DFT results

formula & case & functional & remark & result \\
\hline
(Sc, V) co-doped rutile TiO$_2$ with 1 Sc and 1 V on Ti sites in 16 formula units & lowest-energy arrangement identified, zero stress, space group Cm (No. 8) & r²SCAN+rVV10 & not checked against measurements & proportion of the valence band edge derived from oxygen states 0.97; V contribution to the conduction band minimum 0.63; Ti contribution to the conduction band minimum 0.21; O contribution to the conduction band minimum 0.15 \\
Sr/Zr co-doped CaTiO$_3$ perovskite (4 Sr replacing Ca and 4 Zr replacing Ti per 8 f.u.) & one quasirandom arrangement, vanishing stress tensor, sp. gr. P1 & r²SCAN+rVV10 & not checked against measurements & proportion of the valence band edge derived from oxygen states 0.97; Ti contribution to the conduction band minimum 0.83; Zr contribution to the conduction band minimum 0.08; O contribution to the conduction band minimum 0.06 \\
SrTiO$_3$–SrHfO$_3$ perovskite superlattice with (001) orientation & period of 1 + 3 cation planes, relaxed to zero stress, Pc symmetry & r²SCAN+rVV10 & not checked against measurements & proportion of the valence band edge derived from oxygen states 0.96; Ti contribution to the conduction band minimum 0.85; O contribution to the conduction band minimum 0.12 \\
rutile-phase TiO$_2$ containing 2 Sc in place of Ti and 1 vacant O site per 24 formula units & relaxed to zero stress, lowest-energy configuration sampled, SG P1 & r²SCAN+rVV10 & not checked against measurements & proportion of the valence band edge derived from oxygen states 0.98; Ti contribution to the conduction band minimum 0.94; O contribution to the conduction band minimum 0.05 \\
Ruddlesden-Popper Sr5Ti4O13 with 2 La for Sr and 2 Al for Ti in 2 formula units & lowest arrangement found, stress-free, space group P-1 & r²SCAN+rVV10 & not checked against measurements; its symmetry isn't settled & proportion of the valence band edge derived from oxygen states 0.97; Ti contribution to the conduction band minimum 0.95 \\
perovskite BaZrO3 with 1 Y for Zr and 1 Ta for Zr in 8 formula units & lowest arrangement found, stress-free, space group P4/m & r²SCAN+rVV10 & not checked against measurements & proportion of the valence band edge derived from oxygen states 0.85; proportion of the valence band edge derived from yttrium states 0.11; Zr contribution to the conduction band minimum 0.55; Ta contribution to the conduction band minimum 0.37; O contribution to the conduction band minimum 0.05 \\
SrTiO$_3$–SrHfO$_3$ perovskite superlattice with (110) orientation & P21 phase, 3/1 stacking of cation planes, no applied stress & r²SCAN+rVV10 & not checked against measurements & proportion of the valence band edge derived from oxygen states 0.98; Ti contribution to the conduction band minimum 0.87; Hf contribution to the conduction band minimum 0.05 \\
SrHfO$_3$ perovskite (2 Gd_Sr + 1 Sr vacancy per 8 f.u.) & lowest-energy configuration found, zero stress, space group Pm & r²SCAN+rVV10 & not checked against measurements; 4f levels left out & proportion of the valence band edge derived from oxygen states 0.94; Hf contribution to the conduction band minimum 0.78; Sr contribution to the conduction band minimum 0.10; O contribution to the conduction band minimum 0.08 \\